First-principles data

formula & space group & theory & result \\
\hline
monoclinic CsMgScSe$_2$S & #11 & DFT-HSE06 & theoretical least direct gap 3.00 eV; theoretical band gap with spin-orbit coupling 2.94 eV \\
cubic Y$_3$Al$_2$B$_3$O$_{12}$ & #230 & DFT-HSE06 & theoretical least direct gap 4.62 eV \\
TaO(AsO4) & Cmc21 & DFT-HSE06 & theoretical least direct gap 5.16 eV \\
cubic Ge$_{15}$Si$_8$ & #223 & DFT-HSE06 & theoretical least direct gap 2.20 eV; theoretical band gap with spin-orbit coupling 2.18 eV \\
SnMo2O8 & P-3m1 & DFT-HSE06 & theoretical least direct gap 5.31 eV; density 3.86 g/cm³; energy above competing phases -4 meV/atom \\
InSnF5 & C2/c & HSEsol & theoretical least direct gap 4.30 eV; theoretical band gap with spin-orbit coupling 4.26 eV; density 4.57 g/cm³; energy above competing phases 21 meV/atom \\
monoclinic PbSnS$_2$ & #8 & DFT-HSE06 & theoretical least direct gap 1.36 eV \\
orthorhombic HgZn$_2$S$_3$ & #43 & DFT-HSE06 & theoretical least direct gap 2.09 eV; theoretical band gap with spin-orbit coupling 2.07 eV; density 5.45 g/cm³; energy above competing phases 10 meV/atom \\